Calculations on TlIn3(BO3)4 (R-3c) with r2SCAN+rVV10 yield a bulk modulus of 171 GPa.
With r2SCAN, we obtain for trigonal Lu2HfN3 (P-3m1) a bulk modulus of 219 GPa.
With r2SCAN+rVV10, we obtain for tetragonal (CH4)(S8) (P4/n) a bulk modulus of 10 GPa.
Calculations on RbPbLaF6 (Imm2) with r2SCAN+U yield a bulk modulus of 62 GPa.
With r2SCAN, we obtain for hexagonal CaY3CuAu3Si4 (P-6m2) a bulk modulus of 95 GPa.
Calculations on alpha-CoSn3 with r2SCAN yield a bulk modulus of 52 GPa.
Calculations on triclinic AgSnF6 (P-1) with r2SCAN yield a bulk modulus of 23 GPa.
With r2SCAN+rVV10, we obtain for cubic Sc16Sb15Te (Im-3m) a bulk modulus of 72 GPa.
Calculations on orthorhombic Sr3Pu2O7 (Cmc21) with r2SCAN+rVV10 yield a bulk modulus of 117 GPa.
With r2SCAN+rVV10, we obtain for triclinic LiCr4Mo(CO)20(C2HNF2)3(CN)F2 (P1) a bulk modulus of 12 GPa.
With r2SCAN, we obtain for Ge7As6 (C2/m) a bulk modulus of 16 GPa.
Calculations on tetragonal SnGe9 (I-4m2) with r2SCAN+rVV10 yield a bulk modulus of 69 GPa.
Calculations on tetragonal GdMgSn (I4/mmm) with r2SCAN yield a bulk modulus of 60 GPa.
With r2SCAN+rVV10, we obtain for monoclinic Ba2BeSiO2N2 (C2) a bulk modulus of 106 GPa.
Calculations on Bi7Ir(PO4)8 (P1) with r2SCAN+rVV10 yield a bulk modulus of 108 GPa.
Calculations on Ru8B3 (P63/mmc) with r2SCAN yield a bulk modulus of 314 GPa.
With r2SCAN, we obtain for hexagonal KCu3Rh6O12 (P-62m) a bulk modulus of 76 GPa.
With r2SCAN, we obtain for ZnTa2O6 (Pbcn) a bulk modulus of 182 GPa.
Calculations on monoclinic K2Ni2Si2O7 (C2/m) with r2SCAN+U yield a bulk modulus of 68 GPa.
With r2SCAN+rVV10, we obtain for orthorhombic tin diselenide (Pca21) a bulk modulus of 19 GPa.
Calculations on hexagonal Sm23Mg4Pt7 (P63mc) with r2SCAN yield a bulk modulus of 55 GPa.
With r2SCAN+rVV10, we obtain for orthorhombic Ni2Cu2Zn3Ge (Pmmn) a bulk modulus of 156 GPa.
Calculations on triclinic CsSiTe2 (P1) with r2SCAN yield a bulk modulus of 6 GPa.
With r2SCAN, we obtain for hexagonal Ni4As3P2 (P-6m2) a bulk modulus of 144 GPa.